Calculated properties

r2SCAN+rVV10 predicts that Cu(110) [Fm-3m]/Ta3S2(010) [Aem2] has a W_sep of 1.13 J/m^2, a shortest distance across the interface of 2.12 angstrom and a contact potential difference Φ(Cu) − Φ(Ta3S2) of -0.480 eV.